First-principles data

MACE-MPA-0 (machine-learned potential) gives CdMnGe$_{2}$As$_{4}$ (I$\bar{4}$, tetragonal) a G$_{Hill}$ of 15.61 GPa, a Hill-averaged Young's modulus of 42.53 GPa, a stiffness matrix element C11 of 65.97 GPa, a stiffness matrix element C12 of 49.19 GPa, a stiffness matrix element C13 of 43.04 GPa and a stiffness matrix element C33 of 62.62 GPa.